{"compound": "HfTiMnRu", "space_group": "P4mm", "method": "PBEsol", "lowest zone-centre optic mode frequency (negative when imaginary) [cm^-1]": 118.6}
{"compound": "K2LiP", "space_group": "R3m", "method": "PBEsol", "lowest zone-centre optic mode frequency (negative when imaginary) [cm^-1]": 112.5}
{"compound": "Sc2SiS", "space_group": "R-3m", "method": "PET-OMAD-S (machine-learned potential)", "lowest zone-centre optic mode frequency (negative when imaginary) [cm^-1]": 199.6}
{"compound": "cesium nitrate", "space_group": "R3m", "method": "SevenNet-0 (machine-learned potential)", "lowest zone-centre optic mode frequency (negative when imaginary) [cm^-1]": 77.29}